At the PBEsol level, ordered Mo2Ga0.5Al0.5C in P-6m2 shows an enthalpy of formation of -0.21 eV per atom.
According to LDA, bismuth ruthenium iron oxide (Bi2RuFeO6) in Pmm2 (remark: doubtful: it includes the strain energy of another functional's geometry) has an enthalpy of formation of -1.20 eV per atom.